Calculations on the H–H complex (H_i–H_i) in α-aluminum(III) oxide (charge +2, C1 symmetry, local vibrational mode: the 3rd highest of 6, a bend or wag of H across its bond to O) with PBEsol at r2SCAN's lattice yield a harmonic vibrational frequency of 1261 cm-1. With ωB97X-D3(BJ), we obtain for gaseous HfH3⁻ (singlet, anion of: hafnium trihydride) (remark: a ground state's spin is unsure) a harmonic frequency 1 of 6 (lowest to highest) of 149 cm-1, a harmonic frequency 2 of 6 (lowest to highest) of 182 cm-1, a harmonic frequency 3 of 6 (lowest to highest) of 238 cm-1, a harmonic frequency 4 of 6 (lowest to highest) of 1352 cm-1, a harmonic frequency 5 of 6 (lowest to highest) of 1355 cm-1 and a harmonic frequency 6 of 6 (lowest to highest) of 1546 cm-1. Calculations on the vacancy–H complex (V_Si–H_i) in diamond cubic elemental silicon (Fd-3m, No. 227) (charge 0, Cs symmetry, local vibrational mode: the highest of 3, mainly a stretch of Si-H) with HSE06 at r2SCAN's lattice yield a harmonic frequency calculated in the 64-atom host supercell with one k-point of 2131 cm-1. With HSE06 at r2SCAN's lattice, we obtain for the Al–H complex (Al_Si–H_i) in β-trisilicon tetranitride (charge 0, C1 symmetry, local vibrational mode: the 3rd highest of 5, a bend or wag of H across its bond to N) a harmonic vibrational frequency of 1243 cm-1. With RPBE at r2SCAN's lattice, we obtain for the S–H complex (S_O–H_i) in monoclinic hafnium(IV) oxide (charge -1, at a 3-fold site of O, C1 symmetry, local vibrational mode: the 2nd highest of 3) a harmonic vibrational frequency of 1216 cm-1. With HSE06 at r2SCAN's lattice, we obtain for the P–Si complex (P_In–Si_In) in zinc-blende indium monophosphide (F-43m, No. 216) (charge +1, Cs symmetry, local vibrational mode: the 3rd highest of 10 found about its light atoms) (remark: the defect has a further local mode, which wasn't calculated; further local modes may be missing) a harmonic frequency calculated in the 64-atom host supercell with one k-point of 402 cm-1. With r2SCAN+rVV10, we obtain for the band of the Si-O stretch of OH bonded to Si (mixed with the motion of the slab's own bonds; one mode per cell) at the reacting site after the step O-H* + SiMe3Cl → O-SiMe2Cl* + CH4 on OH-terminated amorphous SiO2 (4.1 OH nm⁻²) (1.5 nm² cell) (remark: such values missed their lab check in r2SCAN+rVV10; one small patch, and a learned potential made the glass; the product may have lower forms; less sure, as it couples to atoms that were held) a harmonic frequency of 920 cm-1 and a harmonic vibrational frequency upon H-to-D isotopic substitution of 920 cm-1. With HSE06 at r2SCAN's lattice, we obtain for the Ga–H complex (Ga_Si–H_i) in 4H-carborundum (4H polytype, charge 0, C1 symmetry, local vibrational mode: the highest of 3, mainly a stretch of C-H) (remark: rough, as the stretch pulls hard on its neighbours) a harmonic vibrational frequency of 2958 cm-1. With ωB97X-D3(BJ), we obtain for gaseous RuCl2Br (name: bromodichlororuthenium) a harmonic frequency 1 of 6 (lowest to highest) of 75 cm-1, a harmonic frequency 2 of 6 (lowest to highest) of 76 cm-1, a harmonic frequency 3 of 6 (lowest to highest) of 106 cm-1, a harmonic frequency 4 of 6 (lowest to highest) of 310 cm-1, a harmonic frequency 5 of 6 (lowest to highest) of 391 cm-1 and a harmonic frequency 6 of 6 (lowest to highest) of 444 cm-1. Calculations on the band of the scissor of NH2 bonded to Ga (the 3rd highest in wavenumber of 4 such; 2 modes per cell) on GaN(0001) with 0.75 ML NH2 and 0.25 ML NH3 on the top-layer Ga atoms (1.0 nm² cell) with r2SCAN+rVV10 (remark: the slab has an unscreened polarization field) yield an intensity-weighted mean harmonic frequency of 1567 cm-1 and a harmonic vibrational frequency upon H-to-D isotopic substitution of 1147 cm-1. With PBEsol at r2SCAN's lattice, we obtain for the C–N complex (C_O–N_O) in monoclinic gallium sesquioxide (charge +3, at a 3-fold site of O, C1 symmetry, local vibrational mode: the 2nd highest of 2, mainly a stretch of O-C) (remark: its lab check passed, but had no case like this; the structure may be metastable in r2SCAN) a harmonic vibrational frequency of 1063 cm-1. With HSE06 at r2SCAN's lattice, we obtain for a vacancy of O next to interstitial H in ZrSiO4 (I41/amd) (charge -1, C1 symmetry, local vibrational mode: the highest of 2) a harmonic vibrational frequency of 1515 cm-1. Calculations on the F–N complex (F_O–N_O) in wurtzite zinc monoxide (P63mc, No. 186) (charge 0, Cs symmetry, local vibrational mode: the 4th highest of 4, mostly of atoms other than the defect's N and F, in a phonon gap) with r2SCAN (remark: its lab check passed, but had no case like this) yield a harmonic vibrational frequency of 279 cm-1.